Computed values

r²SCAN gives Ni3Zn3Ge in R-3m a 4p orbital population per Ge atom (occupied states) of 3.4 and a germanium 4p band centre (filled states only, Fermi level at zero) of -4.42 eV.
r²SCAN gives LaPdPt2Ga2 in Cmmm a 5d orbital population per Pt atom (occupied states) of 8.9, a platinum 5d band centre (filled states only, Fermi level at zero) of -3.90 eV, a 4s orbital population per Ga atom (occupied states) of 1.1, a gallium 4s band centre (filled states only, Fermi level at zero) of -7.42 eV, a 4p orbital population per Ga atom (occupied states) of 2.2 and a gallium 4p band centre (filled states only, Fermi level at zero) of -3.90 eV.
r²SCAN predicts that ThPt2Ge2 in P4/nmm has a 4s orbital population per Ge atom (occupied states) of 1.4, a germanium 4s band centre (filled states only, Fermi level at zero) of -9.44 eV, a 4p orbital population per Ge atom (occupied states) of 2.8 and a germanium 4p band centre (filled states only, Fermi level at zero) of -4.04 eV.
r2SCAN+rVV10 gives tetragonal BaLaGa in P4/nmm, No. 129 a 5p orbital population per Ba atom (occupied states) of 5.9, a barium 5p band centre (filled states only, Fermi level at zero) of -14.32 eV, a 5d orbital population per La atom (occupied states) of 2.3, a lanthanum 5d band centre (filled states only, Fermi level at zero) of -1.53 eV, a 4f orbital population per La atom (occupied states) of 0.1 and a lanthanum 4f band centre (filled states only, Fermi level at zero) of -0.78 eV.
r²SCAN predicts that monoclinic VNiPt3 in C2/c, No. 15 has a 3d orbital population per V atom (occupied states) of 3.8, a vanadium 3d band centre (filled states only, Fermi level at zero) of -2.30 eV, a 3d orbital population per Ni atom (occupied states) of 8.8, a nickel 3d band centre (filled states only, Fermi level at zero) of -1.84 eV, a 5d orbital population per Pt atom (occupied states) of 8.9 and a platinum 5d band centre (filled states only, Fermi level at zero) of -3.89 eV.
r²SCAN gives monoclinic Zr8Fe2Ni in C2/m, No. 12 a 4d orbital population per Zr atom (occupied states) of 3.1, a zirconium 4d band centre (filled states only, Fermi level at zero) of -1.81 eV, a 3d orbital population per Fe atom (occupied states) of 6.9, an iron 3d band centre (filled states only, Fermi level at zero) of -1.83 eV, a 3d orbital population per Ni atom (occupied states) of 8.8 and a nickel 3d band centre (filled states only, Fermi level at zero) of -2.34 eV.
r²SCAN predicts that tetragonal Tl8Bi in I4/mmm, No. 139 has a 6s orbital population per Tl atom (occupied states) of 1.6, a thallium 6s band centre (filled states only, Fermi level at zero) of -5.71 eV, a 6p orbital population per Tl atom (occupied states) of 1.4, a thallium 6p band centre (filled states only, Fermi level at zero) of -3.27 eV, a 6s orbital population per Bi atom (occupied states) of 1.8 and a bismuth 6s band centre (filled states only, Fermi level at zero) of -10.45 eV.
r²SCAN gives orthorhombic FeNi2Pt3 in Cmmm, No. 65 a 3d orbital population per Fe atom (occupied states) of 6.4, an iron 3d band centre (filled states only, Fermi level at zero) of -3.88 eV, a 3d orbital population per Ni atom (occupied states) of 8.7, a nickel 3d band centre (filled states only, Fermi level at zero) of -1.98 eV, a 5d orbital population per Pt atom (occupied states) of 9.0 and a platinum 5d band centre (filled states only, Fermi level at zero) of -3.77 eV.
r2SCAN+rVV10 predicts that rhombohedral Ca3GeCl8 in R-3m, No. 166 has a 4s orbital population per Ge atom (occupied states) of 2.0, a centre of gravity of the occupied Ge 4s states with respect to the top of the valence band of -5.51 eV, a 4p orbital population per Ge atom (occupied states) of 1.5, a 3p orbital population per Cl atom (occupied states) of 5.6 and a centre of gravity of the occupied Cl 3p states with respect to the top of the valence band of -2.27 eV.
r2SCAN+rVV10 predicts that triclinic C14H22O4 in P-1, No. 2 has a 2p orbital population per C atom (occupied states) of 2.8, a centre of gravity of the occupied C 2p states with respect to the top of the valence band of -4.96 eV, a 1s orbital population per H atom (occupied states) of 0.7, a centre of gravity of the occupied H 1s states with respect to the top of the valence band of -5.07 eV, a 2p orbital population per O atom (occupied states) of 4.5 and a centre of gravity of the occupied O 2p states with respect to the top of the valence band of -4.33 eV.
r²SCAN gives Ti4AlSb in C2/m a 3d orbital population per Ti atom (occupied states) of 3.0, a titanium 3d band centre (filled states only, Fermi level at zero) of -1.32 eV, a 3p orbital population per Al atom (occupied states) of 2.5, an aluminum 3p band centre (filled states only, Fermi level at zero) of -2.72 eV, a 5s orbital population per Sb atom (occupied states) of 1.5 and an antimony 5s band centre (filled states only, Fermi level at zero) of -10.53 eV.
r²SCAN predicts that monoclinic Y3Ru2Ga4 in C2/m, No. 12 has a 4d orbital population per Y atom (occupied states) of 2.0, an yttrium 4d band centre (filled states only, Fermi level at zero) of -1.94 eV, a 4d orbital population per Ru atom (occupied states) of 7.4, a ruthenium 4d band centre (filled states only, Fermi level at zero) of -1.92 eV, a 4s orbital population per Ga atom (occupied states) of 1.1 and a gallium 4s band centre (filled states only, Fermi level at zero) of -6.66 eV.
r2SCAN+U predicts that monoclinic La3Cr2AmV2O12 in P2, No. 3 has a 5d orbital population per La atom (occupied states) of 1.1, a centre of gravity of the occupied La 5d states with respect to the top of the valence band of -4.80 eV, a 4f orbital population per La atom (occupied states) of 0.2, a centre of gravity of the occupied La 4f states with respect to the top of the valence band of -3.55 eV, a 3d orbital population per Cr atom (occupied states) of 4.1 and a centre of gravity of the occupied Cr 3d states with respect to the top of the valence band of -3.35 eV.
r²SCAN predicts that HfSbH in P-6m2 has a 5d orbital population per Hf atom (occupied states) of 3.2, a centre of gravity of the occupied Hf 5d states with respect to the top of the valence band of -3.43 eV, a 5s orbital population per Sb atom (occupied states) of 1.5, a centre of gravity of the occupied Sb 5s states with respect to the top of the valence band of -9.97 eV, a 5p orbital population per Sb atom (occupied states) of 3.6 and a centre of gravity of the occupied Sb 5p states with respect to the top of the valence band of -3.13 eV.
r2SCAN+rVV10 predicts that monoclinic C8H12Cl2CuN6 in P21/c, No. 14 has a 3d orbital population per Cu atom (occupied states) of 9.3, a centre of gravity of the occupied Cu 3d states with respect to the top of the valence band of -1.97 eV, a 2p orbital population per C atom (occupied states) of 2.7, a centre of gravity of the occupied C 2p states with respect to the top of the valence band of -5.49 eV, a 2p orbital population per N atom (occupied states) of 3.3 and a centre of gravity of the occupied N 2p states with respect to the top of the valence band of -5.17 eV.
r²SCAN predicts that rhombohedral Am6ZrO12 in R-3, No. 148 has a 6d orbital population per Am atom (occupied states) of 1.2, an americium 6d band centre (filled states only, Fermi level at zero) of -4.51 eV, a 5f orbital population per Am atom (occupied states) of 6.1, an americium 5f band centre (filled states only, Fermi level at zero) of -1.14 eV, a 4d orbital population per Zr atom (occupied states) of 1.7 and a zirconium 4d band centre (filled states only, Fermi level at zero) of -4.73 eV.